r2SCAN + transition-state theory with r2SCAN vibrations run on Al3V [I4/mmm], stoichiometric crystal, D022 structure (remark: this method missed its lab check on diffusion in compounds; a lower path may exist) finished: activation energy for net-transport (non-tracer) diffusion of Al in the basal plane at 300 °C = 2.76 eV, log10 of the mass-transport (not tracer) diffusion coefficient of Al in cm²/s at 100 °C in the basal plane = -38.5, log10 of the mass-transport (not tracer) diffusion coefficient of Al in cm²/s at 300 °C in the basal plane = -25.5, log10 of the mass-transport (not tracer) diffusion coefficient of Al in cm²/s at 400 °C in the basal plane = -21.9, frequency factor D0 for net aluminum transport perpendicular to the c axis (not tracer diffusion) = 0.06 cm²/s, activation volume for net-transport (non-tracer) diffusion of Al in the basal plane = 0.99 atomic volumes
RPBE + transition-state theory with r2SCAN vibrations run on orthorhombic Al2 Ti1 [Cmmm], 0.2 at.% excess Al, with the a axis shorter than b (remark: the same calculation in r2SCAN missed its lab check on diffusion in compounds; may not be converged with the cell's size; a lower path may exist) finished: diffusion activation energy Q of Al along [010] for net transport, not tracer diffusion, at 300 °C = 2.72 eV, base-10 logarithm of the net-transport diffusion coefficient of aluminum along [010], as distinct from its tracer value, in cm²/s at 100 °C = -40.8, base-10 logarithm of the net-transport diffusion coefficient of aluminum along [010], as distinct from its tracer value, in cm²/s at 300 °C = -28.0, base-10 logarithm of the net-transport diffusion coefficient of aluminum along [010], as distinct from its tracer value, in cm²/s at 400 °C = -24.4
RPBE + transition-state theory with r2SCAN vibrations run on cubic Al1 Sc1 [Pm-3m], 0.2 at.% excess Al (remark: the same calculation in r2SCAN missed its lab check on diffusion in compounds; a lower path may exist) finished: diffusion activation energy Q of Al for net transport, not tracer diffusion, at 300 °C = 1.24 eV, log10 of the mass-transport (non-tracer) diffusion coefficient of Al in cm²/s at 100 °C = -23.5, log10 of the mass-transport (non-tracer) diffusion coefficient of Al in cm²/s at 300 °C = -17.6, log10 of the mass-transport (non-tracer) diffusion coefficient of Al in cm²/s at 400 °C = -16.0